- monoclinic LiH2N (C2/c, No. 15), two-dimensional structure, 2-layer slab: evGW0@r2SCAN (remark: doubtful) computed direct gap Eg,dir 6.325 eV
- tetragonal GaNbO4 (I41md, No. 109), (110) surface, 4.6 Å thick layer: hybrid DFT (HSE06) computed direct gap Eg,dir 5.080 eV
- monoclinic AgIBr2 (C2/m, No. 12), (100) surface, 3.7 Å thick layer: hybrid DFT (HSE06) computed direct gap Eg,dir 1.980 eV
- trigonal ordered Rb0.5K2.5P (P3m1, No. 156), (11-20) surface, 11.3 Å thick layer: HISS computed direct gap Eg,dir 0.572 eV
- tetragonal GaAl2BN4 (I-4, No. 82), (100) surface, 10.6 Å thick layer: WC (remark: doubtful: the gap is so narrow that the bands may be crossed or inverted) computed direct gap Eg,dir 0.148 eV
- monoclinic ordered W0.5Mo0.5STe (P2/m, No. 10), two-dimensional structure, 3-layer slab: HSE06+D3 computed direct gap Eg,dir 1.782 eV
- tetragonal Cs4TeHI (I4mm, No. 107), (100) surface, 8.5 Å thick layer: HSEsol computed direct gap Eg,dir 1.379 eV
- tetragonal K3OBr (P4/mbm, No. 127), (101) surface, 10.6 Å thick layer: SCAN+rVV10 computed direct gap Eg,dir 0.817 eV
- Yb2OS2 (P21/c), (010) surface, 10.0 Å film: hybrid DFT (HSE06) (remark: 4f levels left out) computed direct gap Eg,dir 3.376 eV
- tetragonal CsTl2NbTe4 (I-42m, No. 121), (001) surface, 4.5 Å thick layer: hybrid DFT (HSE06) computed direct gap Eg,dir 2.631 eV
- monoclinic ordered W0.4Mo0.6S1.8Se0.2 (Cm, No. 8): TASK computed direct gap Eg,dir 1.717 eV
- monoclinic SrTcO3 (C2/m, No. 12), (100) surface, 18.2 Å thick layer: DFT (LDA) computed direct gap Eg,dir 0.240 eV
- orthorhombic BiAlO3 (Pcca, No. 54), (001) surface, 19.6 Å thick layer: hybrid DFT (HSE06) computed direct gap Eg,dir 3.365 eV
- orthorhombic CoPSe (Pbca, No. 61), (001) surface, 11.1 Å thick layer: r2SCAN+rVV10 computed direct gap Eg,dir 0.792 eV
- Ga2SiSe (I-42d), (110) surface, 6.0 Å film: HISS computed direct gap Eg,dir 1.058 eV
- Tl4InBr5 (I4/m), (100) surface, 20.7 Å film: hybrid DFT (HSE06) computed direct gap Eg,dir 2.829 eV
- orthorhombic HgSe (Pmmn, No. 59): hybrid DFT (HSE06) computed direct gap Eg,dir 0.381 eV; vs experiment: HgSe (F-43m): band gap = 0.0 eV (zero-gap material)
- alpha-cristobalite GeO2 (P41212, No. 92), (100) surface, 7.5 Å thick layer: hybrid DFT (HSE06) computed direct gap Eg,dir 4.977 eV; vs experiment: bulk GeO2 (rutile, P42/mnm): band gap = 4.6 eV
- trigonal ordered In0.5Ga0.5P0.75As0.25 (P3m1, No. 156), (11-20) surface, 6.0 Å thick layer: hybrid DFT (HSE06) computed direct gap Eg,dir 1.718 eV
- thortveitite-type Sc2Ge2O7 (C2/m): HSEsol computed direct gap Eg,dir 6.293 eV
- monoclinic ordered Sr0.2Ca0.8O (C2/m, No. 12), (010) surface, 3.4 Å thick layer: hybrid DFT (HSE06) computed direct gap Eg,dir 3.345 eV
- rock-salt SrPo, (001) surface, 6.8 Å thick layer: DFT (LDA) computed direct gap Eg,dir 1.875 eV
- rhombohedral ordered Ga0.6Al0.4P0.8Sb0.2 (R3m, No. 160), (11-20) surface, 5.9 Å thick layer: DFT (LDA) computed direct gap Eg,dir 0.181 eV
- orthorhombic MgInBr3 (Pnma, No. 62): HSE06@PBE computed direct gap Eg,dir 2.967 eV